First-principles data

| Compound | Space group | Theory | Result |
|---|---|---|---|
| YIn2AlN4 | I4/mmm | MACE-MPA-0 (machine-learned potential) | ΔH_f -0.51 eV atom⁻¹ |
| Sr3WO6 | C2/m | GW (G₀W₀@HSE06) | strong optical absorption onset E_onset at 10 μm⁻¹ 5.648 eV; R(589 nm) 10.58 %; refractive index at a wavelength of 589 nm 1.964; optical extinction coefficient at a wavelength of 589 nm 0.000; refractive index at a wavelength of 193 nm 2.748; optical extinction coefficient at a wavelength of 193 nm 1.099 |